DFT results

L1_2-type Al₃Li(111) slab with one H atom adsorbed in each surface supercell, lateral cell area of 111 Å² by r2SCAN meta-GGA (remark: not checked against measurements) => k∥-conserving fraction of electron reflection 0.81, interband reflection probability of electrons 0.37